DFT results

Calculations on hexagonal Ag₂Ti₄SiC₂ (space group P6₃/mmc) with r²SCAN yield a mass density of 6.07 g/cc, a signed distance to the hull of all other phases (positive above) of 94 meV/atom, an atomization energy per atom of 5.56 eV atom⁻¹ and a total DOS at the Fermi energy of 0.39 per eV per atom. Calculations on trigonal Cd₂Ca₄As₂Te₃ (space group P-3m1) with r2SCAN+rVV10 yield a mass density of 4.92 g/cc, a signed distance to the hull of all other phases (positive above) of 3 meV/atom and an atomization energy per atom of 3.67 eV atom⁻¹.